Co2PBr (space group No. 187), (11-20)-oriented surface, 6.5 Å thick layer; DFT (PBE); density of states within about 0.2 eV of the Fermi energy 0.980 states/eV per atom
HgSbSeS2, two-dimensional structure; DFT (PBEsol); CBM effective mass 0.30 m0
TiNbC (space group No. 156), (11-20)-oriented surface, 6.1 Å thick layer; DFT (PBEsol); E_surf 3.07 J/m²
cotunnite-type ZrO2 (space group Pnma), (001) surface, 12.9 Å film; DFT (PBEsol); E_surf 1.23 J/m² [experiment: ZrO2 (amorphous): mean surface energy = 0.7 J/m² (surface enthalpy, derived from calorimetric data)]
Ag2NiSn (space group No. 129), (100)-oriented surface, 4.2 Å thick layer; DFT (PBEsol); average nearest-neighbor distance 2.612 Å; slab thickness between the outermost nuclei 2.356 Å; separation of the closest pair of atoms 2.524 Å
BiSbSeTe2 (space group No. 160), two-dimensional structure, 1 ML; HSE06@PBE; theoretical band-gap energy 1.12 eV
AuCd3 (space group No. 221), (111)-oriented surface, 4.9 Å thick layer; revPBE (remark: doubtful); density of states within about 0.2 eV of the Fermi energy 0.508 states/eV per atom
TiFeI6 (space group No. 146), two-dimensional structure, 2 monolayers; rVV10; average nearest-neighbor distance 2.788 Å; thickness between the outermost atoms 9.827 Å; mean layer spacing 6.590 Å
Na2Mg2SbAs (space group No. 51), (110)-oriented surface, 6.7 Å thick layer; DFT (PBEsol); IP 4.28 eV
TiNiSi (space group No. 129), substitutional vanadium on the Ti site, 12.5% V-doped; DFT (PBE); density of states within about 0.4 eV of the Fermi energy 0.675 states/eV per atom
MgCdS2 (space group P3m1), (11-20) surface, 12.2 Å film; PBE+D3 (remark: doubtful: it includes the strain energy of another functional's geometry); E_surf 0.61 J/m²
In2Al3As4Sb (space group No. 160), (11-20)-oriented surface, 8.4 Å thick layer; DFT-LDA (remark: doubtful: it includes the strain energy of another functional's geometry); E_surf 0.72 J/m²
CoNi2Cu (space group P4mm); EAM (force field) (remark: without LO-TO splitting); top zone-centre optical mode 312 cm-1
SnPbSTe (space group No. 8); HSE06 hybrid DFT; theoretical band-gap energy 0.66 eV
GeSi2O6 (space group No. 5); r2SCAN meta-GGA; volume 12.9 Å3/atom
TiB (space group Pnma), (001) surface, 6.8 Å film; DFT (PBE); density of states within about 0.2 eV of the Fermi energy 0.786 states/eV per atom
Ba2Si (space group Fm-3m); HSE06 hybrid DFT; theoretical band-gap energy 0.40 eV
ordered Cd0.8Hg0.2Te (space group No. 160); PW91; mh* (harmonic average over directions) 0.106 m0
TiMo2RuN2 (space group No. 44), substitutional W on the Mo site (site 2 of 2), 25% W-doped; r2SCAN meta-GGA; density of states within about 0.4 eV of the Fermi energy 0.498 states/eV per atom
Sb8Se6Te3S3, two-dimensional structure; DFT (PBE) (remark: doubtful: it includes the strain energy of another functional's geometry); ΔE_mix vs. isostructural 2D Sb4Se3Te3 and 2D Sb4Se3S3 7.958 meV per atom
CsRbNi2Cl6 (space group P-6m2), neutral F interstitial, 30-atom cell; r2SCAN meta-GGA; maximum host-atom displacement 1.558 Å
ordered GaAs0.8Sb0.2 (space group No. 8), (010)-oriented surface, 8.2 Å thick layer; DFT (PBEsol); average nearest-neighbor distance 2.457 Å; slab thickness between the outermost nuclei 6.984 Å; separation of the closest pair of atoms 2.421 Å
SrAlSi (space group P-6m2), (11-20) surface, 10.6 Å film; DFT (PBEsol); density of states within about 0.2 eV of the Fermi energy 0.439 states/eV per atom
HfZrSe4 (space group I-4m2), (100) surface, 5.3 Å film; DFT (PBE); IP 5.79 eV
B8 AlAs, neutral As-site vacancy, periodic cell with 72 atoms; DFT (PBEsol) (remark: doubtful); density of states within about 0.4 eV of the Fermi energy 0.190 states/eV per atom
Lu3ScOs8 (space group P3m1); PET-OMat-S (machine-learned potential); G_Hill 59.19 GPa; Young's modulus (Voigt–Reuss–Hill average) 162.9 GPa; highest phonon frequency at q = 0 for the cell used in the calculation 229.6 cm-1; E_mix (ref. LuOs2 and ScOs2, both P63/mmc) 0.424 meV per atom; polycrystalline Poisson's ratio ν (Hill average) 0.376; longitudinal wave velocity of the polycrystalline aggregate 4.240 km/s
ordered InP0.5Sb0.5 (space group No. 160); DFT (PBEsol); density of states within about 0.2 eV of the Fermi energy 0.047 states/eV per atom
VSSe (space group No. 156), two-dimensional structure, 2 monolayers; DFT (PBEsol) (remark: doubtful); work function Φ 4.99 eV
wurtzite BP, (11-20)-oriented surface, 6.3 Å thick layer; PBE+D3(BJ); IP 5.63 eV
Cs2PdBr4 (space group No. 123); r2SCAN meta-GGA; volume 42.9 Å3/atom
wurtzite GaAs (space group P63mc), (10-10) surface, 7.0 Å film; PET-MAD-S 1.6 (machine-learned potential); E_surf 0.58 J/m² [experiment: GaAs (zinc-blende, F-43m): surface energy = 0.86 J/m² ((110) face)]
SnSi2Ge3 (space group No. 1), substitutional Ga on the Si site (site 4 of 4), 1 of 12 replaced; DFT (PBEsol); lattice parameter a 4.034 Å; lattice constant b 8.128 Å; unit-cell parameter c 9.085 Å; average nearest-neighbor distance at the 4-coordinate dopant site 2.474 Å; relative change in volume per atom 0.129 %